Calculated properties

r2SCAN meta-GGA gives one fluorine atom introduced into the amorphous Ru₇₂B₂₈ structure (in one cell, at the highest saddle of the easiest endless path, with nearby atoms Ru 2.05, B 2.18, Ru 2.23, Ru 2.26, Ru 2.27, Ru 2.48 Å away) (remark: a learned potential made the glass; no mode is imaginary here, as the unstable one also moves the host) a F vibrational frequency (frozen host, lowest of three modes) of 186 cm^-1, a frozen-host F vibrational frequency ν2 (second of three in ascending order) of 217 cm^-1 and an ω_max of the three F vibrational modes in the frozen-host approximation of 464 cm^-1.